First-principles data

gas-phase dissociation AlEt3⁺ → AlEt2⁺ + C2H5 / ωB97M-V//ωB97X-D3(BJ) (remark: not checked against measurements) / dissociation energy D_0: 1.06 eV
reaction TaCl$_{4}$Br⁺(g) → TaCl$_{4}$(g) + Br⁺(g) / ωB97M-V//ωB97X-D3(BJ) (remark: not checked against measurements) / dissociation energy D_0: 4.67 eV
gas-phase elimination of an atomic chlorine anion from SbCl$_{2}$Br⁻ to leave SbClBr / ωB97M-V//ωB97X-D3(BJ) (remark: not checked against measurements) / dissociation energy D_0: 1.66 eV
the gas-phase dissociation TiCl3Br⁻ → TiCl2Br + Cl⁻ / ωB97M-V//ωB97X-D3(BJ) (remark: not checked against measurements; unsure, as CCSD(T) disagrees) / dissociation energy D_0: 3.18 eV
RuCl2(CO)4⁻(g, loosely bound complex) → RuCl(CO)4⁻(g) + Cl(g) / ωB97M-V//ωB97X-D3(BJ) (remark: not checked against measurements) / dissociation energy D_0: 2.25 eV
gas-phase dissociation SiI(OMe)2⁺ → Si(OMe)2⁺ + I / ωB97M-V//ωB97X-D3(BJ) (remark: not checked against measurements) / dissociation energy D_0: 3.25 eV
the gas-phase dissociation Rh(CO)3(NO)⁺ → Rh(CO)3⁺ + NO / ωB97M-V//ωB97X-D3(BJ) (remark: not checked against measurements; far from the other functionals) / dissociation energy D_0: 1.14 eV
the gas-phase dissociation SiH3Br⁻ → SiH3⁻ + Br / ωB97M-V//ωB97X-D3(BJ) (remark: not checked against measurements; the ion is at best metastable) / dissociation energy D_0: 2.42 eV
the gas-phase dissociation AlMe2(OSiMe3)⁻ → AlMe2 + OSiMe3⁻ / ωB97M-V//ωB97X-D3(BJ) (remark: not checked against measurements; the ion is at best metastable) / dissociation energy D_0: 2.93 eV
gas-phase dissociation S(OMe)2⁻ → S(OMe)⁻ + OCH3 / ωB97M-V//ωB97X-D3(BJ) (remark: not checked against measurements) / dissociation energy D_0: 1.08 eV
the gas-phase dissociation SiHClI⁻ → SiClI + H⁻ / ωB97M-V//ωB97X-D3(BJ) (remark: not checked against measurements) / dissociation energy D_0: 3.85 eV
dissociation of RuCl⁺ into Ru and Cl⁺ in the gas phase / ωB97M-V//ωB97X-D3(BJ) (remark: not checked against measurements; unsure, as CCSD(T) disagrees; includes a large, rough spin-orbit shift; an atom's spin-orbit lowering may be too small) / dissociation energy D_0: 8.63 eV
(CF$_{3}$)$_{2}$CO⁻(g) → CF$_{3}$C(O)CF$_{2}$⁻(g) + F(g), parent molecule: hexafluoroacetone / ωB97M-V//ωB97X-D3(BJ) (remark: not checked against measurements) / dissociation energy D_0: 3.79 eV
OH elimination from gaseous CF$_{3}$OH⁺ yielding CF$_{3}$⁺, parent molecule: trifluoromethanol / ωB97M-V//ωB97X-D3(BJ) (remark: not checked against measurements) / dissociation energy D_0: 0.99 eV
gas-phase dissociation Ir(acac)(cod)⁺ → Ir(acac)⁺ + cod, acac: acetylacetonato, cod: 1,5-cyclooctadiene / ωB97M-V//ωB97X-D3(BJ) (remark: not checked against measurements) / dissociation energy D_0: 5.05 eV
gas-phase cleavage of the N⁺–Cl bond in NCl⁺ to give N⁺ and Cl / ωB97M-V//ωB97X-D3(BJ) (remark: not checked against measurements) / dissociation energy D_0: 6.55 eV
gas-phase dissociation AlMe2(SiH3)⁻ → AlMe2⁻ + SiH3 / ωB97M-V//ωB97X-D3(BJ) (remark: not checked against measurements) / dissociation energy D_0: 2.51 eV
the gas-phase dissociation PbH⁻ → Pb⁻ + H / ωB97M-V//ωB97X-D3(BJ) (remark: not checked against measurements) / dissociation energy D_0: 2.34 eV
the gas-phase dissociation ZnEt(NEt2)⁺ → Zn(NEt2)⁺ + C2H5 / ωB97M-V//ωB97X-D3(BJ) (remark: not checked against measurements) / dissociation energy D_0: 3.01 eV
SbFBr$_{2}$⁻(g) → SbFBr⁻(g) + Br(g) / ωB97M-V//ωB97X-D3(BJ) (remark: not checked against measurements; a ground state's spin is unsure) / dissociation energy D_0: 2.97 eV
gas-phase dissociation Zr(OiPr)2⁻ → Zr(OiPr)⁻ + OiPr / ωB97M-V//ωB97X-D3(BJ) (remark: not checked against measurements) / dissociation energy D_0: 5.25 eV
gas-phase dissociation Sc(MeCp)3⁺ → Sc(MeCp)2⁺ + MeCp / ωB97M-V//ωB97X-D3(BJ) (remark: not checked against measurements) / dissociation energy D_0: 1.37 eV
the gas-phase dissociation Ta(vinyl)F4⁻ → TaF4 + C2H3⁻ / ωB97M-V//ωB97X-D3(BJ) (remark: not checked against measurements) / dissociation energy D_0: 3.91 eV
gas-phase dissociation C2F5CH=CH2⁻ (much stretched) → CH2CHCF2CF2⁻ (as loosely held pieces) + F, parent molecule: 3,3,4,4,4-pentafluoro-1-butene / ωB97M-V//ωB97X-D3(BJ) (remark: not checked against measurements; the ion is at best metastable; a dipole-bound anion wouldn't show in this basis) / dissociation energy D_0: 3.40 eV